Ca8Ta11NbO38 in No. 3 was studied in r2SCANh, where its atomic volume equals 14 Å³/atom.
TlNdTe2 in No. 166 (start: r²SCAN) was studied in G0W0 from r2SCAN (remark: 4f levels left out), where its min. E_g^dir (G0W0, r2SCAN start) equals 2.38 eV and its r2SCAN-based G0W0 direct–fundamental gap difference equals 0.91 eV.
Within r2SCAN, KAg23S8F8 in P1 is found to have an atomic volume of 18 Å³/atom.
Within r2SCAN, Y3Pd(PO4)4 in No. 1 is found to have a theoretical energy band gap of 1.3 eV.
Sr3Ni2Ga3 in C2/m (face: (0 0 1)) was studied in r2SCAN, where its mean surface energy of the equilibrium morphology equals 0.76 J/m^2, its fractional area of the dominant set of symmetry-equivalent faces on the Wulff polyhedron equals 26 %, its ECS flatness equals 1.07, its elongation of the Wulff shape equals 1.4, its Wulff shape sphericity Ψ equals 0.91 and its ΔE_f (5 nm particle) equals -0.233 eV/atom.
Within r2SCAN, CaMg15Te8S8(001) surface in No. 5 is found to have a surface energy γ of 0.7 J/m^2.
The neutral cadmium vacancy in MgHgCd2Te4 in No. 121 (Cd-rich conditions) was studied in r2SCAN+rVV10, where its energy of formation equals 2.8 eV.
La5Ni2Cu5 in No. 63 was studied in r2SCAN, where its density equals 7.01 g/cm³, its formation energy with respect to competing phases equals 19 meV atom⁻¹, its cohesive energy of the solid equals 4.23 eV/atom and its density of states at the Fermi level equals 0.78 per eV per atom.
Indium at the titanium position in MgTiN2 in No. 166 was studied in a hydrogen-like model (on r2SCAN's band mass) (remark: a hydrogen-like estimate), where its acceptor charge transition level referenced to the VBM equals 0.00 eV and its trap depth of the deepest defect level, relative to the nearest band edge equals 0.00 eV.
Sr9Ca17CdO27 in R3m was studied in G0W0 with spin-orbit coupling, where its theoretical energy band gap equals 5.9 eV.
6H hexagonal perovskite Ba3SrTa2O9(10-13) surface was studied in r2SCAN (remark: may be polar), where its surface energy γ equals 1.0 J/m^2.
Ta3SiC in No. 63 was studied in r2SCAN, where its formation energy per atom equals -0.7 eV/atom.
La2Pt4In3 in No. 64 was studied in r2SCAN, where its bulk modulus B equals 115 GPa.
Within G0W0 from r2SCAN, LaSm3O6 in Cm (remark: 4f levels left out) is found to have a theoretical E_g (G0W0) of 5.81 eV.
Within r2SCAN, Ti2VRh5 in No. 55 is found to have a density of 9.75 g/cm³, a formation energy with respect to competing phases of -8 meV atom⁻¹, a cohesive energy of the solid of 5.85 eV/atom and a density of states at the Fermi level of 0.53 per eV per atom.
Within r2SCANh, Ti15SnS32 in No. 166 is found to have a formation energy per atom of -1.4 eV/atom.
The (10-13) surface of Ti2MnFe3 in P63/mmc was studied in r2SCAN, where its surface energy γ equals 2.4 J/m^2.
CrSbSe4 in C2/m was studied in r2SCAN+rVV10 (remark: the magnetic order is undecided), where its site magnetic moment (max.) equals 2.81 μ_B, its saturation magnetization equals 0.00 T, its magnitude of the spin polarization at the Fermi level equals 0.00 % and its magnetic energy difference ΔE = E_other − E_FM (lowest-energy other order) equals -1 meV per magnetic atom.
Within G0W0 from r2SCAN, MgCd2Te3 in No. 9 is found to have a theoretical E_g (G0W0) of 2.53 eV.
NiRhSn4 in I422 was studied in r2SCAN, where its density equals 9.18 g/cm³, its formation energy with respect to competing phases equals 80 meV atom⁻¹, its cohesive energy of the solid equals 4.05 eV/atom and its density of states at the Fermi level equals 0.33 per eV per atom.
RbScS2 in No. 194 was studied in HSE06, where its theoretical minimum direct band gap equals 3.73 eV and its theoretical E_g (with SOC) equals 2.81 eV.
Within r2SCAN+U, YZn2FeTi2(PO4)6 in No. 146 is found to have a density of 3.48 g/cm³ and a formation energy with respect to competing phases of 57 meV atom⁻¹.
Pr24Mg7Ti in No. 123 was studied in r2SCAN, where its atomic volume equals 32 Å³/atom.
Within r2SCAN, LiLuW2O8 in P2/c is found to have an ε_elec from r2SCAN of 4.15.